Calculated properties

Formula & System & Functional & Remark & Initial-state ΔBE(Ga 1s) vs. the Ga mean in the defect-free film [eV] & Change in the atom's initial-state Ga 1s binding energy on introducing the defect [eV] \\
\hline
melt-quenched amorphous InGaZnO₄ (quench rate 270 K/ps) & Ga atom (bonded to 4 O; 3.91 Å from the defect) at an O vacancy (charge +2; the missing O was bonded to 2 In and 1 Ga; nearest metals Ga at 2.1 Å, In at 2.4 Å, In at 2.8 Å, Ga at 3.5 Å and In at 3.8 Å) & r²SCAN & not checked against measurements; a learned potential made the glass; includes a lasting rearrangement of the glass; without the cell's charged background, about 0.2 eV higher per unit of positive charge; with the core hole its sign may differ & 0.39 & 0.54 \\